Calculated properties

V₆ZnAu in Pm-3 | PBEsol+DMFT | maximum dynamically screened moment of a d shell in the paramagnetic state: 0.531 Bohr magnetons | maximum short-time (τ = 0) d-shell moment: 1.990 Bohr magnetons | m*/m_band: 1.544
BeCu₂GeTe₄ in I-42m, on the lattice of BeCu2SiTe4 | DFT-PBEsol | lowest Γ-point phonon frequency excluding acoustic modes (imaginary reported as negative): 56.02 1/cm